DFT results

PBEsol ΔSCF on r2SCAN+rVV10 geometries gives a C atom (in C4H11OSi; bonded to 2 H, O and C) of the adsorbed product of the step O-H* + SiMe3(OEt) → O-SiMe2(OEt)* + CH4 on amorphous SiO2 with 4.1 OH per nm² (coverage 0.69 per nm²) (remark: its lab check passed, but had no case like this; one small patch, and a learned potential made the glass; the surface is metastable, as it has a lower form; the product may have lower forms) a core-level C 1s binding energy (from the vacuum level of the adsorbate-free surface, calibrated to one measured line) of 291.99 eV.